Calculated properties

* an O vacancy holding one H in amorphous In-Ga-Zn oxide (In:Ga:Zn = 2:1:1), mean over sites: HISS (remark: a learned potential made the glass; not checked against measurements; leaves out levels buried in the valence band, so may be too shallow; some of its traps are shallow in r2SCAN, and may ionise in a larger cell) occupied Kohn-Sham defect level with respect to the conduction band edge, charge -1 -1.23 eV
* amorphous Ga-Zn-O with Ga:Zn = 1:5, O atom (neighbours Ga at 1.84 Å (which has 3 O), Zn at 2.00 Å (4 O), Zn at 2.04 Å (4 O), Zn at 2.22 Å (4 O); 2.8 Å from the defect) at an O vacancy (charge +1; the missing O was bonded to 1 Ga and 2 Zn; nearest metals Ga at 1.8 Å, Zn at 1.9 Å, Zn at 2.0 Å, Zn at 3.2 Å and Ga at 3.2 Å): LAK on r2SCAN geometries (remark: not checked against measurements; a learned potential made the glass; this form is never the stable one in HSE06) ¹⁷O isotropic hyperfine coupling constant -53.2 MHz, smallest-magnitude principal value of the ¹⁷O hyperfine tensor -41.1 MHz, principal ¹⁷O HFCC (middle in magnitude) -41.2 MHz, largest-magnitude principal value of the ¹⁷O hyperfine tensor -77.3 MHz
* gas-phase reaction Ti(C5Me5)Cl3 → Ti(C5Me5)Cl2 + Cl: ωB97M(2)//PBE0-D3(BJ) BDE_298 383.2 kJ mol⁻¹
* Ru(0001), with a quarter layer of O in hcp hollows (2×2), surface Ru atom (bonded to 9 Ru, and to Cl of the adsorbate; 1.2 Å below the adsorbate-free surface's top heavy atom; one of 3 alike) beside reacted SiCl4 (split into Cl2Si (on O and Ru) and 2 × Cl (on Ru)), coverage 0.99 per nm²: PBEsol ΔSCF on r2SCAN+rVV10 geometries (remark: its lab check passed, but had no case like this; other products may be lower) binding energy of the Ru 3d5/2 photoemission line (zero at the Fermi level, calibrated using one measured line) 279.73 eV, Ru 3d5/2 chemical shift referenced to the substrate's own Ru 3d5/2 line -0.26 eV
* N_O in amorphous In-Ga-Zn-O (In:Ga:Zn = 5:1:6), O position with first-shell In at 2.14, 2.20, 2.21 Å in the undefected host, E_F at the CB minimum, (1/2)N2 and (1/2)O2 as energy references: HSE06 (relaxed in HSE06) (remark: a learned potential made the glass; not checked against measurements, and a related check on crystals missed; one site in one model) ΔE_f (charge +1) 4.84 eV, ΔE_f (charge 0) 4.90 eV, ΔE_f (charge -1) 4.33 eV
* m-ZrO2 (001) slab in vacuum (P21/c, 6 cation layers), 1 O adsorbed as peroxide per 27 Å² cell on each surface: one-shot HSE06 on r2SCAN+rVV10 orbitals and geometries (remark: this method missed its lab check; the k-mesh can miss a band edge) ionization energy from the bulk VBM averaged over both surfaces 8.29 eV
* a-InGaZnO (In:Ga:Zn = 5:1:3), In atom (bonded to 6 O; 3.85 Å from the defect) at interstitial H (charge -1; as H on metal; nearest metals In at 1.9 Å, In at 1.9 Å, In at 2.5 Å, In at 2.8 Å and Zn at 3.3 Å): HSE06 on r2SCAN geometries (remark: such values missed their lab check, which had only other elements; a learned potential made the glass; usually not the lowest form at this charge) ¹¹⁵In quadrupole coupling C_Q (eQV_zz/h) -173 MHz
* solid Ga2(NEt2)2H4, hypothetical molecular crystal, P21/c, primitive cell containing 2 f.u., structure prototype: the Al analog: rev-vdW-DF2 density 1.458 g/cm^3, length of the unique-axis lattice vector 12.846 Å